r2SCAN+rVV10 run on parallel bilayer of WSe2 with its upper layer shifted 5/12 of the cell's long diagonal from AbA AbA stacking, at -2% biaxial strain, sites lettered from the bottom, anions in capitals, AbA BcB is at 1/3 (remark: not checked against measurements) finished: energy relative to AbA BcB stacking = 7.48 meV per unit cell, interlayer spacing between the facing atomic planes = 3.364 Å, electrostatic potential step (vacuum above minus below) = -26.4 mV
r2SCAN on r2SCAN+rVV10 geometries run on adsorbate-free (111) surface of CoSi2 with Si/Co/Si as its top three atomic layers, surface Co atom (bonded to 7 Si, and to B of the adsorbate; 0.4 Å below the adsorbate-free surface's top heavy atom) beside reacted BF3 (split into BF2 (on Co) and F (on Si)), coverage 0.91 per nm² (remark: other products may be lower) finished: Bader charge of Co (ground state) = -1.00 e, Bader charge of Co (with the core hole, counting its charge) = -0.74 e